{"compound": "Sc₃Cu₂ZnN", "space_group": "Fd3̄m", "method": "DFT (PBEsol)", "incompressibility [GPa]": 124}
{"compound": "WPt3", "space_group": "C2/m", "system": "(001) surface", "method": "r2SCAN meta-GGA", "surface energy γ [J/m^2]": 2.41}